First-principles data

Compound; Space group; System; Method; Remark; Result
monoclinic ordered Ta₁.₅Nb₀.₅O₅; Pm; -; GLLB-SC; -; theoretical smallest direct gap 4.804 eV
rhombohedral ordered Ba₀.₅Ca₀.₅FI; R3m; -; PBE; -; theoretical band gap 3.58 eV
InSc5N6; R32; -; PBE; -; "hole mass (harmonic mean over directions) 0.562 m_e; shear modulus (Hill average) 64.68 GPa; Young's modulus (Hill average) 170.4 GPa; Poisson's ratio (Hill average) 0.317; longitudinal speed of sound in a polycrystal 7.550 km/s"
orthorhombic Ga₂AlSb₃ (gallium aluminum antimonide); Imm2; ε_[100] = +3%, uniaxial; WC; doubtful: the gap is so narrow that the bands may be crossed or inverted; theoretical band gap 0.04 eV
Mn3PtNi2Sb3; P3m1; -3% biaxial strain in the (0001) plane, other dimensions held; PBEsol; -; "mean distance to the nearest neighbour 2.481 Å; shortest distance from Mn to its first shell of neighbours 2.467 Å; longest distance from Mn to its first shell of neighbours 2.873 Å"
tetragonal ordered Ba₀.₅Sr₀.₅HfO₃; P4/mmm; [001], [110] shear strain component = +6.75%; r2SCAN; doubtful: the result may have an error that comes from the set-up or the analysis; electron effective mass 0.47 m_e
rhombohedral ordered In₀.₅Ga₀.₅AlO₃; R3; biaxial ε_∥ = -3.6%, (101̄0) plane; r2SCAN; -; theoretical smallest direct gap 4.295 eV
HfNb2N3; I4/mmm; +1.5% biaxial strain in the (110) plane; r2SCAN; -; volume 11.4 Å³/atom